LaAuGa (Pnma)
functional: r²SCAN
mean imaginary part of the interband dielectric function from 800 to 2500 nm: 31

Ag3Au5 (Cmmm)
functional: r²SCAN
mean imaginary part of the interband dielectric function from 800 to 2500 nm: 13

Pd9Au2Bi (P4/mmm, tetragonal)
functional: r²SCAN
mean imaginary part of the interband dielectric function from 800 to 2500 nm: 65

HfVB4 (Immm, orthorhombic)
functional: r²SCAN
mean imaginary part of the interband dielectric function from 800 to 2500 nm: 27

Ag4Te (I4/m, tetragonal)
functional: r²SCAN
mean imaginary part of the interband dielectric function from 800 to 2500 nm: 31

Cu2TiSn (Pmmn, orthorhombic)
functional: r²SCAN
mean imaginary part of the interband dielectric function from 800 to 2500 nm: 32

HoCoGa5 (P4/mmm, tetragonal)
functional: r²SCAN
mean imaginary part of the interband dielectric function from 800 to 2500 nm: 29

RhIrO4 (I41md)
functional: r²SCAN
mean imaginary part of the interband dielectric function from 800 to 2500 nm: 10

TiTaP2 (P-3m1)
functional: r²SCAN
mean imaginary part of the interband dielectric function from 800 to 2500 nm: 30

Ta8VGa2 (C2/m, monoclinic)
functional: r²SCAN
mean imaginary part of the interband dielectric function from 800 to 2500 nm: 51

YZr2Ti2 (P4/mbm, tetragonal)
functional: r²SCAN
mean imaginary part of the interband dielectric function from 800 to 2500 nm: 36

Ti2TaZn (P4/mmm, tetragonal)
functional: r²SCAN
mean imaginary part of the interband dielectric function from 800 to 2500 nm: 36

Zr4C3As (P63/mmc, hexagonal)
functional: r²SCAN
mean imaginary part of the interband dielectric function from 800 to 2500 nm: 23

Co2NiGa8 (Cmmm, orthorhombic)
functional: r²SCAN
mean imaginary part of the interband dielectric function from 800 to 2500 nm: 41

Ti4PS5 (C2/m)
functional: r²SCAN
mean imaginary part of the interband dielectric function from 800 to 2500 nm: 16

Y3Mg2Ru (Cmmm, orthorhombic)
functional: r²SCAN
mean imaginary part of the interband dielectric function from 800 to 2500 nm: 32